Compound, Symmetry, Case, Functional, Result
YZrRuIr, "P4mm, #99", 193Ir Mössbauer spectroscopy, r2SCAN meta-GGA, δ(Ir) relative to metallic Ir 1.46 mm/s
NiPtIrO6, "P-31c, #163", 193Ir Mössbauer spectroscopy, r2SCAN meta-GGA, δ(Ir) relative to metallic Ir 0.44 mm/s
Ca3Ir2Ge3, "Cmcm, #63", 193Ir Mössbauer spectroscopy, r2SCAN meta-GGA, δ(Ir) relative to metallic Ir 0.66 mm/s
AcIrAsO, "P4/nmm, #129", 193Ir Mössbauer spectroscopy, r2SCAN meta-GGA, δ(Ir) relative to metallic Ir -0.92 mm/s
Ir2ZrGe, "Cmcm, #63", 193Ir Mössbauer spectroscopy, r2SCAN meta-GGA, δ(Ir) relative to metallic Ir 0.03 mm/s
SrIrPdGaSn, "P4/nmm, #129", 193Ir Mössbauer spectroscopy, r2SCAN meta-GGA, δ(Ir) relative to metallic Ir -0.85 mm/s
Zr2MnIr, "P4/mmm, #123", 193Ir Mössbauer spectroscopy, r2SCAN meta-GGA, δ(Ir) relative to metallic Ir 1.82 mm/s
Ir2ZnGe, "P4/mmm, #123", 193Ir Mössbauer spectroscopy, r2SCAN meta-GGA, δ(Ir) relative to metallic Ir -1.37 mm/s
ZrIr3B4, P63/m, 193Ir Mössbauer spectrum, r2SCAN meta-GGA, δ(Ir) relative to metallic Ir 0.14 mm/s
Sc2IrAg, "Fm-3m, #225", 193Ir Mössbauer spectroscopy, r2SCAN meta-GGA, δ(Ir) relative to metallic Ir 1.94 mm/s; iridium quadrupole splitting Δ 0.00 mm/s
MgIr2Sn, Fm-3m, 193Ir Mössbauer spectrum, r2SCAN meta-GGA, δ(Ir) relative to metallic Ir -1.26 mm/s; iridium quadrupole splitting Δ 0.00 mm/s
Hf4IrSi, "P4/mcc, #124", 193Ir Mössbauer spectroscopy, r2SCAN meta-GGA, δ(Ir) relative to metallic Ir 2.25 mm/s
NdIrGe2, "Immm, #71", 193Ir Mössbauer spectroscopy, r2SCAN meta-GGA, δ(Ir) relative to metallic Ir 0.09 mm/s
AgPtIrO6, "P-31c, #163", 193Ir Mössbauer spectroscopy, r2SCAN meta-GGA, δ(Ir) relative to metallic Ir 0.58 mm/s
IrZn2Al, "I4/mmm, #139", 193Ir Mössbauer spectroscopy, r2SCAN meta-GGA, δ(Ir) relative to metallic Ir -0.38 mm/s
Y2IrSn4, "Amm2, #38", 193Ir Mössbauer spectroscopy, r2SCAN meta-GGA, δ(Ir) relative to metallic Ir -0.38 mm/s